Crystal  Space group  Method  Result
Sc$_3$Ir$_2$  P$\bar{3}$m1  r2SCAN  reflectance at a wavelength of 450 nm 50 %; reflectance at a wavelength of 550 nm 53 %; reflectance at a wavelength of 633 nm 49 %; reflectance at a wavelength of 650 nm 48 %
1T-palladium diselenide  -  r2SCAN+rVV10  plasma energy ħω_p 4.46 eV; square root of the mean-square Fermi velocity 6.19 ×10⁵ m/s; electrical resistivity times electron MFP 16.0 ×10⁻¹⁶ Ω m²; smallest principal plasma frequency 4.18 eV; maximum plasma energy ħω_p 4.59 eV; ρ$_{0λ}$ along the best axis 15.3 ×10⁻¹⁶ Ω m²
Sr$_3$MgGeN$_4$  Pnna  r2SCAN  b-axis electron effective mass 0.29 m0; electron mass parallel to the c-axis 0.30 m0; electron effective mass along [100] 0.36 m0
CaYb(CN$_2$)Cl$_2$  Cm  r2SCAN shifted to the HSE06 gap with spin–orbit coupling  index of refraction at 589 nm for light polarized 26° from the c-axis 1.92; index of refraction along b at a wavelength of 589 nm 1.95; n(589 nm) at 18° from the a axis 2.19
TlCrF4  C2/c  r2SCAN+U shifted to the HSE06 gap  n(589 nm) at 3° from the a axis 1.77; 589 nm index of refraction with vibration direction nearly normal to (001) 1.78; index of refraction along b at a wavelength of 589 nm 1.79
Y$_3$Zn$_4$Ga$_4$  Immm  r2SCAN  distance between the nearest zinc and gallium atoms 2.42 Å; distance between the nearest yttrium and gallium atoms 3.09 Å; distance between the nearest yttrium and zinc atoms 3.14 Å
NbMoAl$_6$  P4/mmm  r2SCAN  magnetic moment per atom 0.00 Bohr magnetons per atom
C$_4$H$_6$N$_{14}$Ni  P$\bar{1}$  r2SCAN+rVV10  opposite-spin valence band edge below the VBM 0.33 eV; opposite-spin conduction band edge above the CBM 0.76 eV